First-principles data

| Compound | Symmetry | Case | Functional | Principal ¹³C hyperfine value (smallest in size) [MHz] | Principal ¹³C hyperfine value (middle in size) [MHz] | Principal ¹³C hyperfine value (largest in size) [MHz] | Core-polarization part of the isotropic ¹³C hyperfine coupling [MHz] |
|---|---|---|---|---|---|---|---|
| 4H-SiC | P63mc | Y on Si's site, 4H polytype, charge 0, spin 1/2, on the quasi-cubic site of Si, about Cs symmetry, nucleus: C with 3 Si at 1.85 to 1.88 Å and 1 Y at 2.23 Å, with the most spin | HSE | 16.5 | 16.6 | 179 | -62.9 |